First-principles data

TASK on r²SCAN+rVV10 geometries run on Ta-substituted 2H-WS2 (P63/mmc, 12.5% of the W sublattice, 2.3×10²¹ dopants/cm³), bulk layered crystal, periodic array of neutral dopants, at the undoped r2SCAN+rVV10 lattice, no spin-orbit coupling (remark: the same calculation in HSE06 missed its lab check) finished: calculated ΔE_g (undoped host, same hole density, jellium background) = 0.011 eV, optical effective mass m*_opt of the dopant-free host with as many holes and a uniform neutralizing background = 0.839 m₀, unscreened Drude plasma frequency of the pure host with equivalent jellium-compensated hole doping = 1.94 eV
PBE0-D3(BJ)/SMD//B3LYP-D4 with 12 explicit outer waters run on formation of [Cu(C3H5NO2S)(H2O)]⁻ from [Cu(H2O)4]⁺ and C3H5NO2S²⁻ in aqueous solution with release of 3 H2O, ligand, in any protonation state: L-cysteinate (remark: the same calculation in ωB97M-V/SMD missed its lab check; the method's mean absolute error on like measurements is 2.2 log units) finished: base-10 logarithm of the binding constant K at 25 °C = 13.9
r²SCAN run on CaSi2 (space group R-3m, no. 166), silicon self-interstitial (remark: this method missed its lab check on diffusion in compounds) finished: E_m in the basal plane = 0.10 eV, sum of defect formation energy and basal-plane migration barrier, stoichiometric crystal at 300 °C = 2.51 eV
PW6B95-D3(BJ)//ωB97X-D3(BJ) run on gas-phase reaction CH3CH2SH + Si(NH2)4 → NH3 + Si(NH2)3(SCH2CH3), second reactant: a molecular model of an amino group; surface modeled: silicon nitride (remark: not checked against measurements) finished: reaction enthalpy ΔH_r (298 K) = 4.5 kJ mol⁻¹
HSE run on alpha-Al2O3 (space group R-3c), interstitial N, charge +2, spin 1/2, about C1 symmetry, nucleus: Al with 6 O at 1.79 to 2.13 Å, 2.91 Å from the atom with the most spin (remark: a lower, rearranged state exists; the isotropic part lacks core polarization) finished: ²⁷Al Fermi contact coupling A_iso = 13.3 MHz, ²⁷Al dipolar hyperfine coupling b (A_∥ = a_iso + 2b) = 1.82 MHz
GGA-PBEsol run on wurtzite ZnO alloyed with Mg at 50% of the cation sites, (0001) film at +3% biaxial strain, one quasi-random Zn24Mg24O48 cell (remark: not checked against measurements) finished: basal-plane static dielectric constant at fixed strain = 7.64, static dielectric tensor component ε_33 at fixed strain = 10.17
transition-state theory on RPBE//r²SCAN+rVV10 run on bare β-Si3N4(0001), etch step CH3F(g) → CH3 (on 1 N) + F (on 1 Si) (CH3F breaking its C-F bond), 1.50 nm² cell (remark: not checked against measurements; a lower path may exist; the surface is metastable, as it has a lower form) finished: log10 reaction rate (s⁻¹ per free site, from gas, 1 Torr, 250 °C) = -0.8, log10 reaction rate (s⁻¹ per free site, from gas, 1 Torr, 600 °C) = 0.5, log10(k/s⁻¹) for barrier crossing from the adsorbed state at 25 °C = 2.3, log10(k/s⁻¹) for barrier crossing from the adsorbed state at 250 °C = 6.7, log10(k/s⁻¹) for barrier crossing from the adsorbed state at 600 °C = 9.1
LC-ωPBE-D3(BJ)/SMD//B3LYP-D4 run on acidic Ge–O hydrolysis (cluster: Ge(OH)2F-OGe(OH)3, model for: GeO2, etchant: aq. H3O⁺), 3 further explicit waters, etchant at 1 mol/L, associative path (remark: this method missed its lab check; in ωB97M-V/SMD it lies below a neighboring minimum, so is no barrier from that side; probably too high, as the hydronium must stay beside the bond) finished: ΔG(TS3, H transfer) vs. separated reactants at 25 °C = 37.9 kJ mol⁻¹
PBEsol ΔSCF on r²SCAN+rVV10 geometries run on α-cristobalite SiO2(101) surface with 4.9 single silanol groups per nm², O atom (in a molecule with no bond to the surface; bonded to H and C; accepting an H bond from O, donating an H bond to O) of intact adsorbed 2,2,6,6-tetramethyl-3,5-heptanedione (enol), coverage 0.61 per nm² (remark: not checked against measurements) finished: core-level O 1s binding-energy shift (relative to O bonded to H and C in gaseous Hthd) = 0.70 eV
r²SCAN run on underdense amorphous InGaZnO4 of density 4.75 g/cm³, O atom (bonded to 1 In, 1 Ga and 1 Zn; 3.24 Å from the defect) at an O vacancy (charge 0; the missing O was bonded to 2 In and 1 Ga; nearest metals Ga at 1.4 Å, In at 1.7 Å, In at 2.3 Å, Ga at 3.3 Å and Zn at 3.8 Å) (remark: not checked against measurements; a learned potential made the glass; with the core hole its sign may differ) finished: initial-state chemical shift of the O 1s binding energy from its mean in the defect-free film = 0.41 eV, initial-state ΔBE(O 1s) vs. the same atom without the defect = 0.17 eV
r²SCAN+rVV10 run on clean (110) surface of molybdenum, surface Mo atom (bonded to H and 10 Mo; level with the adsorbate-free surface's top heavy atom; one of 2 alike) beside the adsorbed product of the step SiH4 → SiH3* + H*, coverage 0.89 per nm² (remark: the product may have lower forms) finished: r(Mo-H) = 2.04 Å, min. Mo-Mo bond distance = 2.67 Å, largest bond length d(Mo–Mo) = 3.15 Å
r²SCAN-D4//ωB97X-D3(BJ) run on gaseous MoCl4⁻, quartet, anion of: molybdenum tetrachloride (remark: the doublet is spin-contaminated, so the true gap may differ much) finished: electronic energy of the S = 1/2 state relative to the S = 3/2 state = 0.48 eV
r²SCAN run on O at the Σ9 (114)[1-10] symmetric tilt grain boundary in fcc Cu, one solute atom per 1.08 nm² (remark: this method missed its lab check) finished: ΔE_seg for the lowest-energy segregation site, bulk Cu interstitial reference (negative = attractive) = -0.69 eV
LAK on r²SCAN geometries run on In-Ga-Zn oxide (amorphous, 2:3:1 metal atomic ratio), O atom (bonded to 2 Ga and 1 Zn; 3.96 Å from the defect) at an O vacancy (charge 0; the missing O was bonded to 2 In and 1 Ga; nearest metals In at 2.2 Å, In at 2.3 Å, Ga at 2.9 Å, In at 3.0 Å and Zn at 3.4 Å) (remark: such values missed their lab check; a learned potential made the glass; it may ionize in a larger cell) finished: NQCC C_Q for ¹⁷O = 5.86 MHz
ωB97M-V//ωB97X-D3(BJ) run on gas-phase dissociative electron attachment e⁻ + Zr(NMe2)2(OH)2 → Zr(NMe2)2(OH)⁻ + OH (remark: not checked against measurements) finished: 0 K thermochemical limit for the reaction = 5.30 eV
detailed balance with unit sticking on optB88-vdW//rev-vdW-DF2 run on N2 adsorbed on Ni/Si-terminated NiSi(010) (axes b < a < c) (remark: the same calculation in rev-vdW-DF2 missed its lab check on binding energies) finished: log10 of the rate constant for desorption in s⁻¹ at 200 °C = 12.0, log10 of the rate constant for desorption in s⁻¹ at 300 °C = 12.5, log10 of the rate constant for desorption in s⁻¹ at 400 °C = 12.8
r²SCAN+rVV10//rev-vdW-DF2 run on O elimination from cyclo[C(CH2CH3)(O)CHCHCHCH]* to give (EtCp)* + O* on Rh(211) (remark: the same calculation in rev-vdW-DF2 missed its lab check; the slab's lower magnetic state isn't used) finished: forward barrier E_a,fwd, referenced to the adsorbed reactant = 0.40 eV
DD-r²SCAN + one-dimensional multiphonon theory with HSE06 coupling run on ferroelectric orthorhombic HfO2, tantalum on the hafnium site, net spin 0 μB at charge -3 and 1 μB at charge -4 (remark: the repulsion is overstated; such values missed their lab check badly, and real capture can be far faster) finished: electron-capture cross section of the -3 charge state at 300 K, direct multiphonon process = 2.7e-19 cm²
GGA-PBEsol run on the Al adatom on Al-terminated C2/m CuAl(11-1), top atoms shifted to the lowest form found in the cut's own cell, cell with β = 125° (remark: not checked against measurements; another, rearranged cut of this plane is lower; this form of the face wouldn't be stable in equilibrium) finished: E_f^eff at 300 °C (relative to stoichiometric bulk) = -0.07 eV
transition-state theory on r²SCAN+rVV10 run on bare tungsten(110), reaction [C5H7O2]* + Zr(NMe2)4 → NMe2* + [C5H7O2]Zr(NMe2)3* (Zr(NMe2)4 = tetrakis(dimethylamido)zirconium) at a full inhibitor layer of acetylacetone (enol) (bound by Hacac → C5H7O2* + ½ H2; 2.7 per nm²), 1.48 nm² cell, gas at 10 Pa (remark: not checked against measurements; a higher saddle may lie on the way; with estimated vibrations) finished: log10 of the pre-exponential factor for the reaction from the adsorbed state in s⁻¹ at 250 °C = 8.0, log10(k/s⁻¹) from the adsorbed state at 250 °C = -19.4
HSE06-D3(BJ)//r²SCAN+rVV10 run on H-terminated Si(001)-(2×1) with one monolayer of Ge on top, bare only at the reaction site, reaction B2H6(g) → BH3* + BH3(g) (dissociative adsorption) at the two atoms of one dimer (bare Ge and bare Ge), 2.36 nm² cell (remark: r2SCAN+rVV10 missed its lab check on barriers; the products lie above the transition state; the saddle covers only part of the step) finished: forward reaction barrier from the adsorbed state = 0.49 eV, ΔE_TS with reactants at infinite separation as reference = 0.07 eV, overall kinetic barrier for reaction and desorption (largest cumulative climb between any state and a later one) = 0.97 eV
r²SCAN ΔSCF run on HfZrO4 (space group Pc, no. 7), complex formed by an oxygen vacancy defect and a zirconium vacancy defect, polar orthorhombic phase, Hf and Zr in alternate (001) planes, charge -2, on the O site with 2 Zr at 2.04 to 2.16 Å and 1 Hf at 2.13 Å, atom: Hf with 6 O at 2.00 to 2.16 Å, 2.3 Å from the defect (remark: such values missed their lab check, which had only other elements; the frozen core may make Hf's shifts 10 to 20% too large) finished: Hf 4f core-electron binding energy shift (ΔCEBE) relative to the pristine lattice = -0.05 eV, initial-state component of the hafnium 4f XPS chemical shift, referenced to the defect-free host = -0.04 eV, ΔE_B(Hf 4f) due to final-state effects (vs. the pristine host) = -0.01 eV
r²SCAN ΔSCF on r²SCAN+rVV10 geometries run on Ru(0001), with a quarter layer of O in hcp hollows (2×2), C atom (in C2H5; bonded to 2 H and C, and to Ru of the surface) of reacted GaEt3 (split into C4H10Ga (on Ru) and C2H5 (on Ru)), coverage 0.99 per nm² (remark: not checked against measurements; other products may be lower) finished: core-level C 1s binding-energy shift (relative to C bonded to 2 H, C and Ga in gaseous GaEt3, after adding the adsorbate-free surface's work function) = -1.56 eV, initial-state part of the C 1s shift (relative to C bonded to 2 H, C and Ga in gaseous GaEt3, after adding the adsorbate-free surface's work function) = 1.24 eV, final-state (screening) part of the C 1s shift (relative to C bonded to 2 H, C and Ga in gaseous GaEt3, after adding the adsorbate-free surface's work function) = -2.80 eV
a collision-limit estimate on r²SCAN-D4//PBE0-D3(BJ) run on gas-phase reaction GeMe3(NHMe) → GeMe3 + NHMe (remark: not checked against measurements) finished: log10 of an upper bound on the high-pressure rate constant in s⁻¹ at 200 °C = -15.7, log10 of an upper bound on the high-pressure rate constant in s⁻¹ at 300 °C = -9.7, log10 of an upper bound on the high-pressure rate constant in s⁻¹ at 400 °C = -5.5